DFT results

We ran PBEsol on HSE06 geometries on Au on Si's site next to Ge on Si's site in diamond cubic Si in Fd-3m (charge +1, spin 1, about Cs symmetry, nucleus: Si with 3 Si at 2.34 to 2.37 Å and 1 Au at 2.43 Å, 2.43 Å from the atom with the most spin, mean of 2 alike) (remark: the ground state is unsure; the isotropic part lacks core polarization) and found that its isotropic hyperfine interaction with the ²⁹Si nucleus is -28.4 MHz and its anisotropic ²⁹Si hyperfine constant b (A∥ = a + 2b) is -11.0 MHz. We ran DFT-HSE06 on the As_Si–Ga_Si pair in α-quartz silicon(IV) oxide in P3221, no. 154 (charge +1, spin 1/2, about C1 symmetry, nucleus: Si with 4 O at 1.60 to 1.63 Å, 3.85 Å from the atom with the most spin) (remark: HSE06, which gave the structure, may spread the hole too far; the isotropic part lacks core polarization) and found that its isotropic hyperfine interaction with the ²⁹Si nucleus is 2.78 MHz and its anisotropic ²⁹Si hyperfine constant b (A∥ = a + 2b) is -0.42 MHz. We ran r²SCAN on HSE06 geometries on the B_C–H_i pair in 3C-carborundum in F-43m, no. 216 (3C polytype, charge +1, spin 1/2, about C2v symmetry, nucleus: Si with 3 C at 1.87 to 1.88 Å and 1 B at 2.01 Å, 2.01 Å from the atom with the most spin, mean of 2 alike) (remark: probably depends on the cell's size; the isotropic part lacks core polarization) and found that its isotropic hyperfine interaction with the ²⁹Si nucleus is 5.35 MHz and its anisotropic ²⁹Si hyperfine constant b (A∥ = a + 2b) is -8.02 MHz. We ran DD-PBE0 on HSE06 geometries on a Bi_Si center in β-trisilicon tetranitride (charge 0, spin 1/2, about Cs symmetry, nucleus: Si with 4 N at 1.71 to 1.73 Å, 4.22 Å from the atom with the most spin, mean of 2 alike) (remark: this charge is never the stable one; the isotropic part lacks core polarization) and found that its isotropic hyperfine interaction with the ²⁹Si nucleus is -6.18 MHz and its anisotropic ²⁹Si hyperfine constant b (A∥ = a + 2b) is -0.45 MHz. When a Ni_Si center in zinc-blende SiGe in F-43m, no. 216 (an ordered alloy, charge -1, spin 1/2, about Cs symmetry, nucleus: Si with 4 Ge at 2.40 to 2.43 Å, 3.71 Å from the atom with the most spin, mean of 2 alike) is calculated with DD-PBE0 on HSE06 geometries (remark: not the lowest state that a search found; not HSE06's ground state; the isotropic part lacks core polarization), the isotropic hyperfine interaction with the ²⁹Si nucleus is -16.2 MHz and the anisotropic ²⁹Si hyperfine constant b (A∥ = a + 2b) is -1.97 MHz. When the Si_Hf–Ti_Hf pair in hafnon (hafnium(IV) silicate) (charge +1, spin 1/2, about C1 symmetry, nucleus: Si with 4 O at 1.56 to 1.68 Å, 1.68 Å from the atom with the most spin) is calculated with DD-PBE0 on HSE06 geometries (remark: the isotropic part lacks core polarization), the isotropic hyperfine interaction with the ²⁹Si nucleus is 27.3 MHz and the anisotropic ²⁹Si hyperfine constant b (A∥ = a + 2b) is -0.81 MHz.